First-principles data

Calculations on AlIn5PAs5 [Pm] with WC (remark: doubtful: it includes the strain energy of another functional's geometry) yield a ΔH_mix relative to In₆PAs₅ (Pm) and Al₆PAs₅ (Pm) of 11.81 meV/atom.